Computed values

According to r²SCAN+U, OsPu3Rb2O12 (space group P-1) has a number of 5d electrons per osmium atom in filled states of 4.8, a centroid of the occupied Os 5d PDOS (E_VBM = 0) of -6.07 eV, a number of 2p electrons per oxygen atom in filled states of 4.6 and a centroid of the occupied O 2p PDOS (E_VBM = 0) of -3.46 eV.